Crystal  Symmetry  Method  Mean linear thermal expansion coefficient at 300 K (full QHA, PBEsol) [ppm/K]  Fraction of the positive thermal expansion canceled by negative-Grüneisen modes at 300 K (PBEsol) [%]  B(0 K)·[α_V(300 K)/3]² calculated with PBEsol [J/(m³ K²)]
LiGe  I4_1/a, #88  PBEsol  22.4  0.0  17.7